Computed values

compound & case & theory & remark & result \\
\hline
SiH$_{2}$I* on Si-terminated NbSi$_{2}$(10$\bar{1}$2) precovered by CH$_{3}$O* at 7.8 nm⁻² & 1.53 nm² cell & rev-vdW-DF2 & the surface itself rearranges; the layer rearranges into a higher form than its reference, and a lower one may exist; an adsorbed state may be short-lived & shortest bond between an Si atom of the adsorbate and an Si atom of the surface 2.47 Å; smallest bond length between Si of the adsorbate and Nb of the surface 2.62 Å; smallest bond length between H of the adsorbate and Nb of the surface 1.90 Å; longest Si–H bond in the adsorbed species 1.80 Å; d_Si–I of the adsorbed species 2.61 Å \\
a Ga dangling bond (backed by two As and one O) with added SH near the interface of Al2O3 on cation-terminated In0.5Ga0.5As(001) & 0.4 Å into the In0.5Ga0.5As from interface 1, the upper cation-terminated (001) face of In0.5Ga0.5As against Al2O3 & HISS & one site in one model; the site was built around H, so may be tight; a lower structure may be missing; not checked against measurements & passivation reaction energy (negative if exothermic) exchanging atoms with orthorhombic S8 and H2 molecules (Fermi level at mid-gap of In0.5Ga0.5As) -1.24 eV; passivation energy E$_{pass}$ (H$_{2}$S in, 1/2 H$_{2}$ out, negative = exothermic) at midgap Fermi level of In$_{0.5}$Ga$_{0.5}$As -0.74 eV \\
periclase (MgO) & hafnium-on-magnesium substitution, charge 0, spin 1, about C2h symmetry, nucleus: Mg with 6 O at 2.07 to 2.11 Å, 3.05 Å from the atom with the most spin, mean of 2 alike & r²SCAN on HSE06 geometries & - & net spin within the atom's Voronoi cell 0.009 electrons \\
V_O + F near the interface of o-Hf$_{0.5}$Zr$_{0.5}$O$_{2}$(100) on amorphous SiO$_{2}$ & 1.9 Å into the amorphous SiO2 from interface 1 & DFT (r2SCAN) & one site in one model; the defect moves or rebonds away from this site; a nearby site is lower; a lower state of another sort isn't counted; not checked against measurements & binding energy (positive if bound) relative to interstitial F 5.9 Å into the amorphous SiO2 (Fermi level at the VBM of orthorhombic Hf0.5Zr0.5O2) 3.92 eV \\